## amorphous Si3N4 with 4.3 NH2 and 4.3 NH per nm², (benzene)(1,3-cyclohexadiene)ruthenium adsorbed on a full inhibitor layer of acetic acid (bound by AcOH + NH2* → C2H3O2* + NH3; 4.3 per nm²), less one molecule per cell,, 1.16 nm² cell
r²SCAN+rVV10 results
remark: one patch of a glass that a learned potential made; the slab has a lower form
shortest distance from the molecule's Ru to an inhibitor's H: 2.99 Å
height of the precursor's Ru above the undisturbed layer's top heavy atom: 1.1 Å
net Bader charge of the adsorbed molecule: 0.02 e

## bare Cu(111), bis(cyclopentadienyl)ruthenium adsorbed on a full inhibitor layer of butylphosphonic acid (bound by BuPO3H2 → PC4H10O3* + ½ H2; 5.4 per nm²), 1.48 nm² cell
r²SCAN+rVV10 results
shortest distance from the molecule's Ru to an inhibitor's H: 3.09 Å
height of the precursor's Ru above the undisturbed layer's top heavy atom: 3.4 Å
net Bader charge of the adsorbed molecule: 0.01 e

## Ru(0001) (clean surface), bis(cyclopentadienyl)ruthenium adsorbed on a full inhibitor layer of 3-hexyne (bound by hexyne → C6H9* + ½ H2; 3.2 per nm²), less one molecule per cell,, 1.57 nm² cell
r²SCAN+rVV10 results
shortest distance from the molecule's Ru to an inhibitor's H: 3.11 Å
height of the precursor's Ru above the undisturbed layer's top heavy atom: 2.3 Å
net Bader charge of the adsorbed molecule: 0.00 e

## amorphous Al2O3 with 7.2 OH per 100 Å² of surface, bis(ethylcyclopentadienyl)ruthenium adsorbed on a full inhibitor layer of acetic acid (bound by AcOH + OH* → C2H3O2* + H2O; 5.4 per nm²), less one molecule per cell,, 1.11 nm² cell
r²SCAN+rVV10 results
remark: one patch of a glass that a learned potential made; the reference layer relaxed to a lower form; the slab has a lower form
shortest distance from the molecule's Ru to an inhibitor's H: 2.86 Å
height of the precursor's Ru above the undisturbed layer's top heavy atom: 0.7 Å
net Bader charge of the adsorbed molecule: 0.04 e